DFT results

YRu2Si2 (I4/mmm) | DFT (r2SCAN) | square root of the Fermi-surface average of v_F² 5.87 10⁵ m/s | plasma frequency for light polarized along a 4.25 eV | ω_p,b 4.25 eV | ω_p (E ∥ c) 5.55 eV